Computed values

crystal; space group; system; method; remark; result
reactant complex (RC) for the abstraction Zn(CH3)2(g) + Cl(g) → Zn(CH2)(CH3)(g) + HCl(g); -; multiplicity = 2; PBE0-D3(BJ)//ωB97X-D3(BJ); not checked against measurements; enthalpy at 298 K relative to the separated reactants -171.6 kJ/mol
reaction Ir(EtCp)(chd)* → Ir(cyclo[CH2CHCHCHCHCH])(EtCp)* + H* on Ir(111) precovered with 5.6 NH per nm²; -; 1.61 nm² cell, chd: 1,3-cyclohexadiene; harmonic transition-state theory on RPBE//rev-vdW-DF2; "the layer rearranges into a lower form than its reference; counts from the reactant's rearranged layer; the search may have missed a lower arrangement of the layer; may be too fast, as any rise to the separated fragments isn't counted; the reactant is unbound in this method, so this means little"; "log10 of the forward rate constant in s⁻¹ (200 °C) -1.4; log10 of the forward rate constant in s⁻¹ (300 °C) 1.1; log10 of the forward rate constant in s⁻¹ (400 °C) 2.9"
Ge(100)-(2×1) surface with one OH and one H per dimer (all OH on the same side of the dimer row); -; etch step (*Ge)2(*GeH)Ge(OH) + HBr(g) → (*Ge)2(*GeH)GeBr + H2O(g) (HBr replacing OH), the Ge atom with initial neighbours O 1.80 Å, Ge 2.44 Å, Ge 2.45 Å, Ge 2.52 Å, cleaving its 1.80 Å bond, 1.28 nm² slab cell; HSE06-D3(BJ)//r2SCAN+rVV10 with a CCSD(T) cluster correction; "r2SCAN+rVV10 missed its lab check on barriers; a higher saddle may lie on the way; a proton is already shared or passed in the adsorbed state; the saddle covers only a later part of the step"; activation barrier (from the adsorbed state) 0.25 eV
amorphous Si3N4 terminated with 4.3 F atoms and 4.3 NH groups per nm²; -; etch step (*N)3SiF + Cl(g) → (*N)2SiClF + *N• (Cl• breaking the Si-N back bond, from the Si side), Si site with starting neighbours F 1.58 Å, N 1.73 Å, N 1.77 Å, N 1.80 Å, the 1.80 Å bond being cleaved, cell area 1.16 nm²; HSE06-D3(BJ)//r2SCAN+rVV10; "this method missed its lab check on barriers; a barrierless path may exist; a lower path may exist; for an etchant aimed at that atom, though a free one may go elsewhere; its edge-sharing tetrahedra may be unusually reactive; one patch of a glass that a learned potential made; one site of one small amorphous model; semilocal DFT tends to lower or remove radicals' barriers; the surface is metastable, as it has a lower form; without the halogen atom's spin-orbit coupling"; transition-state energy (relative to the separated reactants) 0.23 eV
m-Hf0.5Zr0.5O2 (space group P21/c) with substitutional Y at 3.12% of cation sites and F at 1.56% of anion sites; -; zero external stress, random alloy modelled by one Zr16Hf15YO63F SQS; HSE06; not checked against measurements; mean optical permittivity 4.35
OsAl; Pm-3m, No. 221; vacancy-mediated titanium diffusion, substitutional on the Al site, paired with V_Al; r²SCAN; in the lowest pair an atom of Os has filled the Al vacancy and left its own site empty; "Bader charge of Ti (in the lowest state) 1.55 e; magnetic moment of Ti (in the lowest state) 0 μB; relaxation volume (in the lowest state) 1.6 Å³; shortest Ti-Os distance (in the lowest state) 2.60 Å; shortest Ti-Al distance (in the lowest state) 2.96 Å"
the reaction MoO2(acac)2* → MoO2(acac)* + acac* on Mo(321); -; acac: acetylacetonate; RPBE//rev-vdW-DF2; "the barrier may be far too high, as the path may not begin at the reactant's lowest pose; no saddle, as the path falls straight to the products; the top lies below the separated reactants or products"; "energy of the proposed path's top above the adsorbed reactant -0.06 eV; energy of the proposed path's top relative to the gas-phase reactant -3.60 eV"
the gas-phase ligand exchange TiH3I + SiH4 → TiH4 + SiH3I; -; -; PBE0-D3(BJ)//ωB97X-D3(BJ); "not checked against measurements; the saddle lies below the separated products"; activation enthalpy at 298 K (from separated reactants, singlet path) 58.6 kJ/mol
ZB InP; -; Be_{In}-P_{In}, charge -1, Cs symmetry, local vibrational mode: the 11th highest of 13 found about its light atoms, in a phonon gap; r²SCAN; "further local modes may be missing; the cell may be too small"; "share of the mode's kinetic energy (on a P 2.26 Å from the defect's Be, the higher in share of 2 such) 0.30; share of the mode's kinetic energy (on a P 2.26 Å from the defect's Be, the lower in share of 2 such) 0.15; share of the mode's kinetic energy (on a P 2.24 Å from the defect's Be, the higher in share of 2 such) 0.12; share of the mode's kinetic energy (on the defect's Be) 0.11; share of the mode's kinetic energy (on a P 2.24 Å from the defect's Be, the lower in share of 2 such) 0.03"
Mo vacancy at the Si-terminated C11b MoSi2(101) surface; -; most stable bulk-truncated termination; PBEsol + transition-state theory with r2SCAN vibrations; "the same calculation in r2SCAN missed its lab check on pure metals' adatoms; its lowest form is Si vacancy plus Si on Mo's site; a lower path may exist; may depend on the cell's size; may not be converged with the cell's size; this ideal face wouldn't be stable in equilibrium"; "log10 of the defect's own diffusion coefficient in cm²/s at 300 °C (along [010]) -24.2; log10 of the surface mass-transport diffusivity δD in cm³/s at 100 °C (along [010], stoichiometric crystal) -54.8; log10 of the surface mass-transport diffusivity δD in cm³/s at 300 °C (along [010], stoichiometric crystal) -38.6; log10 of the surface mass-transport diffusivity δD in cm³/s at 400 °C (along [010], stoichiometric crystal) -34.1"
amorphous SiO2 with 1.4 free OH per nm²; -; etch step (*O)3Si(OH) + HF(g) + NH3(g) → (*O)3SiF + H2O(g) + NH3(g) (HF replacing OH, with NH3 as the proton's relay), at the Si that starts bonded to O at 1.62, O at 1.64, O at 1.64 and O at 1.66 Å, whose 1.62 Å bond breaks, 1.45 nm² cell; rev-vdW-DF2//r2SCAN+rVV10; "r2SCAN+rVV10 missed its lab check on barriers; a higher saddle may lie on the way; a lower path may exist; one patch of a glass that a learned potential made; one site of one small amorphous model; other bonds change too; the barrier may be largely the molecule's release from another site; the saddle covers only part of the step; the surface is metastable, as it has a lower form"; "activation barrier (from the adsorbed state) 1.24 eV; transition-state energy (relative to the separated reactants) -0.74 eV; overall barrier (largest rise from any state to a later one, desorption included) 2.22 eV"
gaseous MoCpH2; -; name: (cyclopentadienyl)dihydridomolybdenum; binary-encounter-Bethe (BEB) theory on G0W0 levels//ωB97X-D3(BJ); not checked against measurements; "total electron-impact ionization cross section at 50 eV 18.1 Å²; total electron-impact ionization cross section at 70 eV 18.7 Å²; total electron-impact ionization cross section at 100 eV 18.0 Å²; total electron-impact ionization cross section at 200 eV 14.1 Å²; total electron-impact ionization cross section at 500 eV 8.17 Å²; total electron-impact ionization cross section at 1000 eV 4.94 Å²"
amorphous Ga-Zn oxide (Ga:Zn = 1:1); -; "O atom (bonded to 3 Zn; 3.28 Å from the defect) at interstitial H (charge +1; as a hydroxyl; nearest metals Zn at 2.4 Å, Zn at 2.5 Å, Zn at 2.5 Å, Ga at 3.0 Å and Zn at 3.0 Å)"; r²SCAN; "such values missed their lab check; a learned potential made the glass"; "quadrupole coupling C_Q of ¹⁷O 5.54 MHz; field-gradient asymmetry η 0.54"
fourth transition state in the aqueous cleavage of the Ge-N bond of GeF3-NHGe(OH)3 (a cluster model of the oxidised surface of a nitride of Ge) by HCl; -; "3 further explicit waters, etchant at 1 mol/L, its parts already together, associative path; at this point: H transfer"; ωB97M-V/SMD//B3LYP-D4; -; "Ge-N Wiberg bond order (bond to the leaving group) 0.46; intrinsic atomic orbital charge on the central Ge 1.67 e; intrinsic atomic orbital charge on the leaving N -0.87 e"
alpha-BeO; -; Re_{Be} defect; DD-RSH-CAM; "a further charge may be stable; the carriers may be the host's own; a charge may not be stable"; highest stable charge 5 e
wurtzite GaN; P63mc; Ca on Ga's site next to Ca on Ga's site, charge -1, spin 1/2, about Cs symmetry, nucleus: Ga with 4 N at 1.94 to 1.95 Å, 4.49 Å from the atom with the most spin, mean of 2 alike; r2SCAN on HSE06 geometries; "the isotropic part lacks core polarization; in a test radical the isotropic part was over 25% off the all-electron value"; "isotropic ⁶⁹Ga hyperfine coupling a -4.40 MHz; axial ⁶⁹Ga hyperfine coupling b (A∥ = a + 2b) 0.27 MHz"
(V_O + F) near the interface of amorphous Al2O3 with overlying orthorhombic Hf0.5Zr0.5O2(100); -; 0.0 angstroms inside the Al2O3 (amorphous) from interface 1; HSE06; one site in one model; "net spin moment (charge state +1) 0.00 μB; length of the F atom's shortest bond, to Hf (charge state +1) 2.156 Å; intrinsic atomic orbital (IAO) charge of the F atom (charge state +1) -0.48 e"
amorphous phase of WO3; -; one H2 molecule, at the top of the barrier in one periodic cell's bottleneck, closest contact 3.07 Å between H of the gas and O of the glass, opening centred 3.05 Å from the nearest atom of the undisturbed structure; r2SCAN+rVV10; "a learned potential made the glass; its cells are open ones, with large voids; a lower path may be missing; the top is approximate, as no saddle converged"; "Bader charge of the molecule 0.00 e; bond length in the molecule 0.744 Å; largest displacement of an atom of the glass 0.02 Å; strain energy of the glass 0.00 eV"
(100)-oriented anatase TiO2/HfO2 superlattice; -; 3/1 cation-layer sequence, vanishing stress, P21/m, ideal anatase a, b, c; LDA; the same calculation in r2SCAN+rVV10 missed its lab check; "soft-mode frequency along a 116 cm-1; soft-mode frequency along b 38 cm-1; soft-mode frequency along c 300 cm-1; soft-mode share of the ionic permittivity along a 0.54; soft-mode share of the ionic permittivity along b 0.15; soft-mode share of the ionic permittivity along c 0.54"
4H-SiC; -; B_{Si}-C_{Si}, 4H polytype, charge 0, spin 1/2, on the quasi-cubic site of Si and the quasi-cubic site of Si, about C1 symmetry, nucleus: C with 1 C at 1.67 Å and 3 Si at 1.92 to 1.94 Å, 2.53 Å from the atom with the most spin; DD-PBE0 on HSE06 geometries; -; "isotropic ¹³C hyperfine coupling a 46.9 MHz; axial ¹³C hyperfine coupling b (A∥ = a + 2b) 5.78 MHz; net spin on the atom (in its Voronoi cell) 0.055 electrons"
adsorbate-free Cu(111); -; "O atom (in Cl2MoO; bonded to Mo) of the adsorbed product of the step MoO2Cl2 → MoOCl2* + O*, adsorbate coverage of 1.14 per nm²"; PBEsol ΔSCF on r2SCAN+rVV10 geometries; "its lab check passed, but had no case like this; not fully relaxed in its magnetic state; the product may have lower forms"; core-level O 1s binding energy (from the Fermi level, calibrated to one measured line) 530.58 eV
α-Al2O3; -; Ta_{i} defect, spin-polarized, total moment 1 μB at charge state +4 and 0 μB at charge state +3; DD-r2SCAN; "the same atoms are lower as another defect; an unsure charge correction"; "transition level above valence band (+4/+3) 4.82 eV; transition level below conduction band (+4/+3) 5.33 eV"
a single Ir adatom at a B step (with a triangular microfacet) of Ag(111); -; -; r2SCAN+rVV10; "this method missed its lab check on metal adatoms; the adatom is metastable, as it's lower once it enters or rearranges the surface; functionals disagree on its spin"; adsorption energy at the step's foot, from the free atom (negative if bound) -4.444 eV
elementary step WCl6* → WCl5* + Cl* on tetragonal WSi2(112) (Si termination) with CH3 pre-adsorbed at 4.8 per nm²; -; supercell area of 1.24 nm²; harmonic transition-state theory on optB88-vdW//rev-vdW-DF2; "the same calculation in rev-vdW-DF2 missed its lab check on clean surfaces' barriers; an adsorbed state may be short-lived; the barrier may be too high, as the path starts above the reactants' lowest state; the layer rearranges into a higher form than its reference, and a lower one may exist"; log10 of the backward rate constant in s⁻¹ (300 °C, per site at unit coverages) 8.8
hexagonal La2O3; P-3m1; Co on La's site, charge -2, spin 1, about C1 symmetry, nucleus: O with 1 Co at 1.91 Å and 3 La at 2.39 to 2.43 Å, 1.91 Å from the atom with the most spin, mean of 2 alike; HSE06; -; "principal ¹⁷O hyperfine value (smallest in size) -0.65 MHz; principal ¹⁷O hyperfine value (middle in size) 1.17 MHz; principal ¹⁷O hyperfine value (largest in size) -5.43 MHz; core-polarization part of the isotropic ¹⁷O hyperfine coupling 1.21 MHz"
F⁻-induced Si–O bond scission in the SiO2 model cluster Si(OH)2F-OSiH3 in water; -; 1 explicit waters beyond the reactants, c(etchant) = 1 mol/L, associative; DLPNO-CCSD(T)/CBS//B3LYP-D4 plus ωB97M-V/SMD solvation; "this method missed its lab check; with so few waters the barrier may be far off"; "Gibbs energy barrier at 25 °C (largest rise from the reactants or any minimum reached first) 63.9 kJ/mol; log10 of the Eyring rate per bond in s⁻¹ (25 °C, 1 mol/L of etchant) 1.6"
perovskite CaTiO3 with 2 Sr for Ca and 2 Hf for Ti in 8 formula units; -; one quasi-random cell, stress-free, space group Cc; r2SCAN+rVV10; not checked against measurements; "mean bond length of Hf 2.055 Å; shortest bond of Hf 2.014 Å; effective coordination number of Hf 6; largest displacement of Hf from its ideal site 0.07 Å; largest displacement of O from its ideal site 0.56 Å"
a shorted capacitor of tetragonal (P4mm) BaTiO3 (001) between Fe(001) electrodes; -; 17 cation planes thick, ending in TiO2, bcc Fe strained to fit the film, abrupt single-domain model; r2SCAN+rVV10; "this method missed its lab check; carriers spilled into the film in r2SCAN+rVV10, so barriers and fields reflect a pinned band edge, not the interface; electrons in the film probably pin an interface's barrier; includes any change in the interface's bonding"; change in the electron barrier on polarization switching (pointing away from the electrode minus toward it) 0.25 eV
amorphous In-Zn mixed oxide with a molar In-to-Zn ratio of 1:1; -; "H atom (of a hydroxyl; nearest O at 0.980 and 1.82 Å; its O has Zn at 1.93 Å (which has 4 O), Zn at 1.94 Å (4 O)) at interstitial H (charge -1; as a hydroxyl; nearest metals Zn at 2.5 Å, Zn at 2.6 Å, Zn at 2.7 Å, In at 2.9 Å and Zn at 3.2 Å)"; HSE06 on r2SCAN geometries; "such values missed their lab check, which had only other elements; a learned potential made the glass; it may ionize in a larger cell; metals trap two of the electrons, and in HSE06 such forms are almost never as stable as charge +1"; "quadrupole coupling C_Q of ²H 0.245 MHz; field-gradient asymmetry η 0.08"
bare Ni(111) substrate; -; ordered monolayer of the phosphonic acid C12H27O3P (R-PO(OH)2 → RPO3H* + ½ H2, R = dodecyl), coverage 3.85 molecules nm⁻², 1 per surface cell; BEEF-vdW on rev-vdW-DF2 geometries; not checked against measurements; "reaction energy per molecule (from the uncoated surface and the gas, negative if favourable) -1.64 eV; work function of the uncoated surface 5.28 eV"
antiferrodistortive SrTiO3; -; Au_{Ti} defect, charge -1, atom: O with 1 Ti at 1.95 Å, 1 Au at 2.01 Å and 4 Sr at 2.59 to 2.98 Å, 2.0 Å from the defect; PBEsol ΔSCF on r2SCAN geometries; such values missed their lab check; "core-level O 1s binding-energy shift (relative to the same site in the perfect crystal) 0.41 eV; core-level O 1s binding-energy shift (relative to the mean over O's sites in the perfect crystal) 0.40 eV"
chlorinated rutile TiO2(110), with 2.6 terminal Cl and 2.6 bridging Cl per nm²; -; etch step *TiCl2 + *O + HF(g) + HF(g) → *TiCl2-F + *O-H + HF(g), where F is shared with Ti (HF splitting its H-F bond over TiCl2 and O, with a second HF as the proton's relay), at a site where one Ti atom starts bonded to O at 1.83, O at 1.84, O at 1.96, O at 2.01, Cl at 2.47, Cl at 2.50 Å, 1.15 nm² cell; RPBE//r2SCAN+rVV10; "not checked against measurements; includes the strain of a crowded layer; other bonds change too; sensitive to the slab's thickness; the product isn't quite the equation's"; "reaction energy (from the separated reactants to the separated products) 0.23 eV; reaction energy (from the separated reactants to the adsorbed products, before desorption) -0.09 eV; desorption energy of the gaseous product 0.33 eV"